Computed values

Crystal; Symmetry; System; Theory; Remark; (2+/0) charge transition level above the VBM [eV]; (2+/0) charge transition level below the CBM [eV]; (0/2-) charge transition level above the VBM [eV]; (0/2-) charge transition level below the CBM [eV]
β-Ga₂Se₃; Cc; Se vacancy (V_Se), at (0.13, 0.41, 0.36), Wyckoff 4a; hybrid DFT (HSE06); further charges may be stable; 0.27; 1.84; 1.92; 0.19